compound & symmetry & system & theory & remark & result \\
\hline
zinc oxide & - & Se$_{O}$, lowest-energy configuration for each charge state & HSEsol & not checked against measurements & P$_{min}$ (q = +2, E$_F$ at VBM), lowest principal value of the elastic dipole tensor P$_{ij}$ (P > 0 for expansion) 13.2 eV; second-largest principal value of the elastic dipole tensor P$_{ij}$ at q = +2 with the Fermi level at the valence band edge (positive sign for expansion) 23.8 eV; maximum eigenvalue of the elastic dipole tensor P$_{ij}$ for q = +2 and E$_F$ = E$_{VBM}$ (positive = expansive) 25.9 eV \\
clean germanium (100) surface with p(2×2) dimer buckling & - & band of the antisymmetric C-H stretch of CH3 bonded to N (the higher in wavenumber of 2 such; 6 modes per cell) at the reacting site after the step Hf(NEtMe)4 → Hf(NEtMe)3* + NEtMe*, 1.3 nm² per periodic cell & PBEsol & another conformer than in r2SCAN+rVV10; the product may have lower forms & average length of the stretching bonds 1.106 angstrom \\
hexagonal lanthanum oxide & - & (F$_{O}$ + Sr$_{La}$) complex, charge +1, spin 1/2, on the O site with 6 La at a mean 2.73 Å, about C1 symmetry, nucleus: La with 7 O at 2.31 to 2.83 Å, 2.83 Å from the atom with the most spin & r²SCAN on HSE06 geometries & a lower, rearranged state exists; the isotropic part lacks core polarization & ¹³⁹La isotropic hyperfine coupling constant -19.7 MHz; b(¹³⁹La) (A∥ = a$_{iso}$ + 2b) 3.79 MHz \\
bare AlN(10-10) & - & N atom (in C4H12N2Sn; bonded to 2 C and Sn, and to Al of the surface) of reacted Sn(NMe2)4 (split into C4H12N2Sn (on Al and N), C2H6N (on Al and N) and C2H6N (on Al)), coverage 0.59 per nm² & PBEsol ΔSCF on r²SCAN+rVV10 geometries & not checked against measurements; other products may be lower & N 1s core-electron binding energy shift (ΔCEBE) relative to N attached to 2 C and one Sn in gaseous Sn(N(CH3)2)4 -0.56 eV \\
inward diffusion of O at the Mo/Si-terminated tetragonal MoSi$_2$(110) surface & - & 5.6 O/nm² (3/cell), weakest-bound adatom, surface → subsurface (≤ 2.15 Å deep), most stable site of each, rest on the surface & rev-vdW-DF2 & not checked against measurements; the saddle leads to a state with another adatom moved & overall electronic energy barrier (w/o ZPVE) 1.95 eV; zero-point vibrational energy (ZPVE) correction to the barrier height -0.03 eV; rate prefactor ν at 300 °C 8.5e+12 s⁻¹ \\
the reaction SiH2I2* → SiH2I* + I* on Si-terminated IrSi(011) (axes b < a < c) precovered with 4.4 PF3 per nm² & - & 1.57 nm² cell & rev-vdW-DF2 & - & TS I···Si distance (bond cleavage) 2.64 angstrom; absolute value of the transition-state imaginary frequency, frozen slab 99 cm-1; net atomic Bader charges summed over the adsorbate in the transition state 0.04 e; zero-point energy contribution to the forward activation barrier -0.02 eV \\
the sublimation 1/2 La2(C5H4Me)4(OiPr)2(s) → LaC15H21O(g) & - & molecular crystal, space group P21/c, 2 formula units per primitive cell, hypothetical packing copied from the Y analogue & r²SCAN+rVV10//rev-vdW-DF2 & the same calculation in rev-vdW-DF2 missed its lab check on differences between like compounds & static-lattice sublimation energy 201.0 kJ/mol; Δ$_{sub}$H at 298 K (approximated by static Δ$_{sub}$E − 2RT) 196.0 kJ/mol \\
AlSb (F-43m) with Zn on 6.25% of the Al sites (1.1×10²¹ cm⁻³) & - & periodic array of neutral dopants, at the undoped r2SCAN+rVV10 lattice, no spin-orbit coupling & TASK on r²SCAN geometries & the same calculation in HSE06 missed its lab check & hole optical effective mass 0.430 m₀; unscreened plasma frequency 1.85 eV \\
(111)-oriented CaF$_2$ surface & - & reaction Ca* + 2 F* + SiI4(g) → Ca vacancy + CaFI(g) + SiFI3(g) at a top Ca atom (originally bonded to 7 F), 1.52 nm² slab cell & rev-vdW-DF2//r²SCAN+rVV10 & r2SCAN+rVV10 missed its lab check on which materials etch & overall ΔE per removed atom 5.20 eV \\
initially bare TiN(100), after adding 8.4 O per nm² & - & one impact of a neutral 25 eV Ar atom, incident along the normal, aimed at a point 0.1 Å from the highest Ti atom, on a line that passes 0.10 Å from Ti at the top and 1.90 Å from O 0.2 Å above the top, slab at 0 K, depths below the host's highest atom, negative above it & r²SCAN molecular dynamics & one trajectory, not a mean & projectile depth position (t = 44.8 fs) -1.54 angstrom; projectile depth position (t = 63.7 fs) -2.15 angstrom; projectile depth position (t = 82 fs) -2.77 angstrom \\
Si(111) whose top-layer Si atoms each carry one H & - & etch step Br2(g) → Br (on a further H) + Br (on a further Si), with the surface's Si-Si and Si-H parted, which frees HBr, with the surface's Si-H formed (the first reaction of Br2 near the Si-Si back bond of (*Si)2SiBr2; once the site has reacted with 1 HBr), 1.15 nm² slab cell & r²SCAN+rVV10 & - & r‡(Br-Br), bond cleaved in the reaction 2.69 angstrom; lower bound on the imaginary frequency of the transition state 312 cm-1 \\
polar orthorhombic (Pca21) Hf0.75Zr0.25O2 with Y on 12.5% of the cation sites and compensating vacancies on 3.12% of the O sites & - & stress-free, one quasi-random Hf21Zr7Y4O62 cell, single domain, axis 1 the long one and 3 along the polarization as counted from fluorite & r²SCAN+rVV10 & not checked against measurements & C11 347 GPa; C22 384 GPa; C33 389 GPa; C23 133 GPa; C13 118 GPa; C12 149 GPa \\
Si–O bond cleavage by H$_3$PO$_4$ in the low-k organosilicate cluster model Si(OSiH$_3$)$_2$(CH$_3$)-OSiH$_3$ in aqueous solution & - & associative pathway, 3 additional explicit waters, etchant concentration 1 mol/L & LC-ωPBE-D3(BJ)/SMD//B3LYP-D4 & this method missed its lab check & log10(k$_{Eyring}$/s⁻¹) per bond at 25 °C with 1 mol/L etchant -1.9 \\
hafnium & P6$_3$/mmc & vacancy-mediated migration of Si, substitutional on the Hf site, paired with V_Hf & PBEsol on r²SCAN geometries & the same calculation in r2SCAN missed its lab check on differences between solutes & diffusion activation energy at the equilibrium vacancy concentration 3.36 eV; diffusion activation energy at constant vacancy concentration 1.00 eV \\
gaseous TeMe(NHtBu) & - & name: (tert-butylamido)(methyl)tellurium & binary-encounter-Bethe (BEB) theory on Hartree-Fock orbitals with an ωB97M-V threshold & this method missed its lab check & maximum total ionisation cross section by electron impact 20.9 Å² \\
bixbyite yttrium oxide & - & (Si$_{Y}$ + V$_{Y}$) complex, charge -2, on the Y site with 6 O at 2.25 to 2.33 Å, atom: O with 3 Y at 2.13 to 2.22 Å, 2.6 Å from the defect & PBEsol ΔSCF on r²SCAN geometries & such values missed their lab check & ΔBE(O 1s) vs. defect-free bulk -1.22 eV \\
reaction Rh(CH2CHCHCH2)(Cp)* → Rh(CH2CHCHCH2)* + (Cp)* on Rh(211) precovered with 7.9 O per nm² & - & slab cell with a surface area of 1.78 nm² & rev-vdW-DF2 & the layer rearranges into a higher form than its reference, and a lower one may exist; the saddle is mainly another motion than the bond's breaking & TS Rh···C distance (bond cleavage) 2.24 angstrom; absolute value of the transition-state imaginary frequency, frozen slab 44 cm-1; net atomic Bader charges summed over the adsorbate in the transition state 0.49 e; zero-point energy contribution to the forward activation barrier -0.04 eV \\
a single Ag adatom at a B step (with a triangular microfacet) of Mg(0001) & - & - & transition-state theory on RPBE with r²SCAN+rVV10's prefactor & the same calculation in r2SCAN+rVV10 missed its lab check on barriers; the adatom is metastable, as it's lower once it enters or rearranges the surface; only a scale, as the barrier is under 3 kT & jump rate per path over the step edge to the lower terrace at 400 °C 1.1e+11 s⁻¹ \\
additional Ni atom in phosphosilicate glass (PSG) containing one P atom for every eight Si atoms & - & total charge +1, sample mean over the set of cells & HSE06 on r²SCAN geometries & not checked against measurements; the glass is a bond-switching model & migration barrier over 10 Å from the lowest-energy site 1.13 eV \\
bare RuAl(110) & - & ordered monolayer of the carboxylic acid C11H5F17O2 (R-COOH → RCOO* + ½ H2, R = 1H,1H,2H,2H-perfluorodecyl), 3.19 molecules per nm², 2 per cell & optB88-vdW on rev-vdW-DF2 geometries & not checked against measurements; r2SCAN+rVV10's magnetism here may be an artefact; noisy by about 0.05 eV & work function of the bare surface 4.92 eV \\
non-crystalline Ga-Zn oxide of metal composition Ga:Zn = 5:1 & - & O atom (bonded to 3 Ga; 2.81 Å from the defect) at an O vacancy (charge +2; the missing O was bonded to 3 Ga; nearest metals Ga at 1.7 Å, Ga at 2.4 Å, Ga at 2.7 Å, Ga at 2.9 Å and Ga at 3.2 Å) & r2SCAN & not checked against measurements; a learned potential made the glass; without the cell's charged background, about 0.2 eV higher per unit of positive charge; with the core hole its sign may differ & initial-state O 1s core-level binding energy shift relative to the O average in the defect-free film 0.06 eV; defect-induced initial-state shift in the O 1s binding energy of the same atom 0.23 eV \\
antipolar orthorhombic (Pbca) Hf0.5Zr0.5O2 with Ti on 12.5% of the cation sites & - & clamped to the polar phase's (001) plane at 0% biaxial strain, in its own lowest orientation, one quasi-random Hf14Zr14Ti4O64 cell & PBEsol & not checked against measurements & energy referenced to the polar Pca21 film -7.0 meV per formula unit \\
Nb4N3 & I4/mmm & dissolved La, rich limits set by the pure elements or spontaneous vacancies, ignoring other compounds & RPBE on r²SCAN geometries & the same calculation in r2SCAN missed its lab check & equilibrium E$_a$ for Nb-vacancy-assisted diffusion from the ground-state site, Nb-rich 4.37 eV; Q (V_Nb mechanism, equilibrium, N-rich, from the most stable site) 3.00 eV \\
the reaction Al(CH3)2Cl* → Al(CH3)2* + Cl* on Al-terminated Al3Ti(110) precovered with 3.6 N(CH3)2 per nm² & - & 1.4 nm² cell & harmonic transition-state theory on rev-vdW-DF2 & this method missed its lab check on clean surfaces' barriers; the layer rearranges into a higher form than its reference, and a lower one may exist; any barrier to entering the layer is left out; may be too fast, as any rise to the separated fragments isn't counted & log₁₀ of the reaction probability per gas-surface collision at 300 °C, without blocking by the layer -5.4 \\
rhenium & P6$_3$/mmc & Os replacing Re at the I$_2$ fault, (0001) plane, & r2SCAN & this method missed its lab check & Δγ per 1% of sites (dilute random solution estimate) 12.6 mJ/m² \\
surface reaction (CH3)2NNH2* → N(CH3)2* + NH2* on the (0001) facet of Ru precovered with 1.9 1,3-CHD nm⁻² & - & 1.59 nm² cell, chd: 1,3-cyclohexadiene & RPBE//rev-vdW-DF2 & the reactant is unbound in this method, so this means little & activation energy from the adsorbed reactant 0.33 eV \\
gallium phosphide & - & (Mg$_{Ga}$ + Zn$_{Ga}$) complex, charge -1, spin 1/2, about Cs symmetry, nucleus: P with 3 Ga at 2.33 to 2.35 Å and 1 Mg at 2.48 Å, 4.05 Å from the atom with the most spin & r²SCAN on HSE06 geometries & probably depends on the cell's size; the isotropic part lacks core polarization & A$_{iso}$(³¹P) 32.1 MHz; axial hyperfine parameter b of phosphorus-31 (with A∥ = a + 2b) 19.1 MHz \\
EtCpH adsorbed on Al-terminated NiAl(100) & - & EtCpH: 1-ethylcyclopentadiene & detailed balance with unit sticking on rev-vdW-DF2 & this method missed its lab check on binding energies & log10(k$_{des}$/s⁻¹) at 200 °C -9.6; log10(k$_{des}$/s⁻¹) at 300 °C -4.5; log10(k$_{des}$/s⁻¹) at 400 °C -1.0 \\
CH$_3$CH$_2$CH$_2$(ads) → CH$_3$CHCH$_2$(ads) + H(ads) on Ti$_5$Si$_3$(0001) with mixed Si/Ti termination & - & - & rev-vdW-DF2 & this method missed its lab check; the program warned about an electronic state & activation energy from the adsorbed reactant 0.86 eV \\
Sb-doped 2H-MoTe$_2$ (P63/mmc) with 2.08% of Te sites substituted (5.4×10²⁰ cm⁻³) & - & bulk layered host at its undoped r2SCAN+rVV10 lattice constants, regularly spaced neutral dopants, without spin-orbit effects & HSE06 on r²SCAN+rVV10 geometries & this method missed its lab check; the mass is rough, as the band is strongly mixed; the sampled k-points may miss some valleys & hole optical effective mass 0.976 m₀; unscreened plasma frequency 0.874 eV \\
bond-breaking step SiF$_2$N(CH$_3$)$_2$* → N(CH$_3$)$_2$* + SiF$_2$* on C54-TiSi$_2$(131) (a < b < c) terminated in Si/Ti & - & - & rev-vdW-DF2 & - & TS N···Si distance (bond cleavage) 2.58 angstrom; absolute value of the transition-state imaginary frequency, frozen slab 86 cm-1; net atomic Bader charges summed over the adsorbate in the transition state -0.72 e; zero-point energy contribution to the forward activation barrier -0.05 eV \\
amorphous InGaZnO_x (In/Ga/Zn molar ratio 2/1/3) & - & O atom (bonded to 2 In, 1 Ga and 1 Zn; 3.33 Å from the defect) at interstitial H (charge +1; as a hydroxyl; nearest metals Zn at 2.4 Å, Zn at 2.4 Å, In at 2.5 Å, In at 2.6 Å and In at 2.7 Å) & r2SCAN & such values missed their lab check; a learned potential made the glass & ¹⁷O C_Q 3.13 MHz; EFG asymmetry parameter η 0.52 \\